First-principles data

crystal & symmetry & system & functional & remark & result \\
\hline
Ba4Rh2AuZn & P-6m2 & (11-20) surface, 4.5 Å film & r2SCAN+rVV10 & - & density of states within about 0.2 eV of the Fermi level 0.916 states/eV per atom \\
Fe$_2$RhAu & - & (100) slab, ~8 Å slab cut parallel to {110} of the tetragonal parent structure, with Zn occupying the outermost Au sites & PBEsol & - & density of states within about 0.2 eV of the Fermi level 0.963 states/eV per atom; spin polarisation near the Fermi level -53.46 %; largest spin moment on one atom 2.991 μB \\
Pd$_5$Au$_2$Zn$_2$(010) surface & C2/m, monoclinic & film 7.9 angstroms in thickness & PBEsol & doubtful & density of states within about 0.2 eV of the Fermi level 0.473 states/eV per atom \\
BaIrCu & C2/m & (100) surface, 15.9 Å film & r2SCAN & - & density of states within about 0.2 eV of the Fermi level 0.424 states/eV per atom \\
Ti5RhSb2 & I4/mcm & (101) surface, 9.2 Å film & HSE06 & - & density of states within about 0.2 eV of the Fermi level 0.630 states/eV per atom \\
Ca$_4$AuSnN$_2$(110) surface & Amm2, orthorhombic & film 7.1 angstroms in thickness & HSE06 & - & density of states within about 0.2 eV of the Fermi level 0.357 states/eV per atom \\
LaIrSn$_3$(100) surface & I4mm, tetragonal & film 11.9 angstroms in thickness & PBEsol & - & density of states within about 0.2 eV of the Fermi level 0.395 states/eV per atom \\
Zr4N5 & I4/m & - & MS0 & - & density of states within about 0.2 eV of the Fermi level 0.189 states/eV per atom \\
Y$_3$Au$_2$Zn$_3$(110) surface & Cmcm, orthorhombic & film 8.1 angstroms in thickness & r2SCAN & - & density of states within about 0.2 eV of the Fermi level 0.755 states/eV per atom \\
CaRu$_4$Sn$_6$(001) surface & I-42m, tetragonal & film 14.7 angstroms in thickness & rMS-RPBEl & - & density of states within about 0.2 eV of the Fermi level 0.715 states/eV per atom \\
Cs$_2$TcBr$_6$(110) surface & Fm-3m, cubic & film 7.4 angstroms in thickness & HSE06 & - & density of states within about 0.2 eV of the Fermi level 0.601 states/eV per atom \\
CoPtCuAl$_5$(110) surface & P4mm, tetragonal & film 10.0 angstroms in thickness & HSE06 & - & density of states within about 0.2 eV of the Fermi level 0.289 states/eV per atom; spin polarisation near the Fermi level -0.13 %; largest spin moment on one atom 1.606 μB \\